Computed values

| Crystal | Space group | System | Theory | Volume [Å³ per atom] |
|---|---|---|---|---|
| Hf2ZrS4Te2 | P3m1 | at 2 GPa | r2SCAN+D3(BJ) | 23.7 |